First-principles data

Q: What does DFT (r2SCAN) give for an O atom (bonded to 1 Ga and 3 Zn; 3.59 Å from the defect) at an O vacancy holding one H (charge -1; as H on metal; the missing O was bonded to 1 Ga and 2 Zn; nearest metals Zn at 1.8 Å, Zn at 2.5 Å, Ga at 2.7 Å, Zn at 3.4 Å and Ga at 3.8 Å) in low-density a-InGaZnO₄ model with ρ = 5.53 g·cm⁻³ (remark: not checked against measurements; a learned potential made the glass; metals trap two of the electrons, and in HSE06 such forms are almost never as stable as charge +1; without the cell's charged background, about 0.2 eV higher per unit of positive charge; with the core hole its sign may differ)?
A: The O 1s XPS binding energy shift (initial-state approximation) referenced to the mean of all O sites in the defect-free film is 0.38 eV and the initial-state O 1s core-level binding energy shift relative to the same atom in the defect-free structure is -0.12 eV.

Q: What does DFT (r2SCAN) give for an O atom (bonded to 2 Ga and 1 Zn; 3.02 Å from the defect) at an O vacancy (charge 0; the missing O was bonded to 2 Ga and 1 Zn; nearest metals Ga at 1.6 Å, Ga at 1.7 Å, Zn at 1.8 Å, Ga at 3.7 Å and Zn at 3.9 Å) in amorphous phase of In-Ga-Zn-O with 1:3:2 cation stoichiometry (remark: not checked against measurements; a learned potential made the glass; with the core hole its sign may differ)?
A: The O 1s XPS binding energy shift (initial-state approximation) referenced to the mean of all O sites in the defect-free film is 0.11 eV and the initial-state O 1s core-level binding energy shift relative to the same atom in the defect-free structure is 0.04 eV.

Task: estimate the DFT (r2SCAN) result for an O atom (bonded to 2 In and 2 Ga; 2.52 Å from the defect) at interstitial H (charge -1; as H on metal; nearest metals In at 1.9 Å, In at 2.0 Å, Ga at 3.2 Å, Ga at 3.3 Å and In at 3.3 Å) in amorphous phase of In-Ga-Zn-O with 2:1:1 cation stoichiometry (remark: not checked against measurements; a learned potential made the glass; usually not the lowest form at this charge; without the cell's charged background, about 0.2 eV higher per unit of positive charge; with the core hole its sign may differ).
Answer: O 1s XPS binding energy shift (initial-state approximation) referenced to the mean of all O sites in the defect-free film 0.04 eV and initial-state O 1s core-level binding energy shift relative to the same atom in the defect-free structure -0.24 eV

Q: What does DFT (r2SCAN) give for an O atom (bonded to 2 In and 2 Zn; 2.95 Å from the defect) at interstitial H (charge +1; as a hydroxyl; nearest metals Ga at 2.3 Å, Ga at 2.5 Å, Ga at 2.5 Å, In at 2.6 Å and Zn at 3.0 Å) in amorphous phase of In-Ga-Zn-O with 2:2:1 cation stoichiometry (remark: not checked against measurements; a learned potential made the glass; without the cell's charged background, about 0.2 eV higher per unit of positive charge; with the core hole its sign may differ)?
A: The O 1s XPS binding energy shift (initial-state approximation) referenced to the mean of all O sites in the defect-free film is 0.21 eV and the initial-state O 1s core-level binding energy shift relative to the same atom in the defect-free structure is 0.26 eV.

Q: What does DFT (r2SCAN) give for an O atom (neighbours Zn at 2.01 Å (which has 4 O), In at 2.14 Å (5 O), In at 2.23 Å (5 O), In at 2.32 Å (6 O)) in amorphous phase of In-Ga-Zn-O with 5:1:6 cation stoichiometry (melt-quench model no. 4, without defects) (remark: not checked against measurements; a learned potential made the glass)?
A: The O 1s XPS binding energy shift (initial-state approximation) referenced to the mean of all O sites in the defect-free film is -0.12 eV.

Task: estimate the DFT (r2SCAN) result for an O atom (bonded to 4 In; 3.75 Å from the defect) at an O vacancy (charge 0; the missing O was bonded to 2 In and 1 Zn; nearest metals Zn at 1.7 Å, In at 1.9 Å, In at 2.1 Å, In at 3.3 Å and Zn at 3.5 Å) in amorphous phase of In-Ga-Zn-O with 2:1:3 cation stoichiometry (remark: not checked against measurements; a learned potential made the glass; it may ionize in a larger cell; with the core hole its sign may differ).
Answer: O 1s XPS binding energy shift (initial-state approximation) referenced to the mean of all O sites in the defect-free film 0.23 eV and initial-state O 1s core-level binding energy shift relative to the same atom in the defect-free structure 0.17 eV

Q: What does DFT (r2SCAN) give for an O atom (bonded to 2 Ga and 1 Zn; 2.92 Å from the defect) at interstitial H (charge -1; as H on metal; nearest metals Ga at 1.6 Å, In at 2.4 Å, Zn at 2.9 Å, Ga at 2.9 Å and Ga at 3.0 Å) in amorphous In-Ga-Zn oxide (In:Ga:Zn = 1:3:6) (remark: not checked against measurements; a learned potential made the glass; usually not the lowest form at this charge; without the cell's charged background, about 0.2 eV higher per unit of positive charge; with the core hole its sign may differ)?
A: The O 1s XPS binding energy shift (initial-state approximation) referenced to the mean of all O sites in the defect-free film is 0.20 eV and the initial-state O 1s core-level binding energy shift relative to the same atom in the defect-free structure is 0.13 eV.